First-principles data

At the DD-r2SCANH with spin-orbit coupling level, ZB InP shows an excess of the least direct gap over the band gap by DD-r2SCANH of 0.00 eV.
At the r²SCAN level, LuAuIn in F-43m shows a formation energy of -0.72 eV/atom.
At the r2SCAN+rVV10 level, BiCdO2I in Amm2 shows an energy above competing phases of 10 meV/atom.
According to r2SCAN+U, F6 Fe1 Mg1 Na1 in Pmma has a largest atomic moment of 4.09 μB, a magnetisation of 0.00 T and a lead of parallel spins over the best other order of -44 meV per magnetic atom.
According to r²SCAN, Al3 Cu2(01-11) in P-3m1 has a surface energy of 1.17 J/m2.
According to PBE, Ni3 Si1 Ta2 in P63/mmc has a bulk modulus of 226 GPa.
According to r²SCAN, F1 Mn1 Sb1 Sr1 in P4/nmm has a volume of 22.1 Å³/atom.
According to r²SCAN, B1 N1 U1 in Cmcm has a net magnetic moment of 0.00 μB/atom.
According to G0W0 from r2SCAN, petedunnite (CaZnSi2O6) in C2/c has a least direct gap by G0W0 from r2SCAN of 7.57 eV and an excess of the least direct gap over the band gap by G0W0 from r2SCAN of 0.22 eV.
At the r²SCAN level, B6 Nb4 Sc1 in Cmmm shows a formation energy of -0.86 eV/atom.
At the r²SCAN level, Cs1 F1 in F-43m shows a shear modulus of 2 GPa and a Young's modulus of 4 GPa. When Cs1 F1 (NaCl structure, Fm-3m) is measured, the shear modulus is 9.61 GPa (polycrystal, 298 K, Voigt-Reuss-Hill average of single-crystal constants, from single-crystal elastic constants) and the Young's modulus is 25.41 GPa (polycrystal, 298 K, Voigt-Reuss-Hill average of single-crystal constants, from single-crystal elastic constants).
At the PBE level, Ti2CrIr3Ga3 in P63/mcm shows a formation energy of -0.52 eV/atom.